glassy Se-Ge (15 at.% Ge, balance Se) / r2SCAN (remark: a learned potential made the glass) / static dielectric constant 8.30
glassy Se-Te-Ge (29 at.% Te and 21 at.% Ge, balance Se) / r2SCAN+rVV10 (remark: a learned potential made the glass) / density 4.647 g/cm³ / Young's modulus 15.1 GPa / mean coordination 2.44 / mean bond length 2.482 Å / formation energy -0.0861 eV/atom
glassy tantalum bismuth oxide (Ta0.55Bi0.45O2.05) / r2SCAN+rVV10 (remark: a learned potential made the glass) / density 8.258 g/cm³ / Young's modulus 72.3 GPa / mean coordination of the cations 5.67 / mean bond length 2.129 Å / formation energy -2.44 eV/atom
glassy La-Hf-O (cation ratio La:Hf = 91:9) / r2SCAN (remark: a learned potential made the glass) / static dielectric constant 26.5